Simulation summary

shorted capacitor of wurtzite Al0.67Sc0.33N (0001) on Ti-ended TiN(111) and under W(110), 8 cation planes thick, ordered alloy with zigzag chains of the rarer cation, rock-salt TiN and bcc W strained to fit the film, abrupt single-domain model, polarized away from the top interface, at the interface that the polarization points toward | r2SCAN+rVV10 (remark: not checked against measurements; the bottom electrode is strained by up to 5.6%) | areal density of Sc(film)–Ti(electrode) contacts: 25.3 per nm² | shortest contact distance between film Sc and electrode Ti atoms: 2.78 Å | mean contact distance between the film's scandium and the electrode's titanium atoms: 3.69 Å | areal density of Al(film)–Ti(electrode) contacts: 21.7 per nm² | shortest contact distance between film Al and electrode Ti atoms: 3.00 Å | mean contact distance between the film's aluminum and the electrode's titanium atoms: 3.02 Å